Calculated properties

inverse Heusler Mn2RuSn (space group F-43m); optPBE-vdW; net magnetic moment μ 1.77 μ_B/atom
InAl3AsSb3 (space group Cm), under 3 GPa pressure; PBE0-1/3; calculated E_g 2.16 eV
HfTaAu (space group P4/nmm); DFT (PBEsol); atomic volume 18.4 Å³/atom
Y3Sc3CuSi2 (space group P-62m); DFT (PBEsol); theoretical density 4.420 g/cm3; average nearest-neighbor distance ⟨d_NN⟩ 2.854 angstrom; lattice parameter a 7.396 angstrom; c-axis lattice parameter 4.135 angstrom; mean Cu-site bond distance (CN = 9) 2.862 angstrom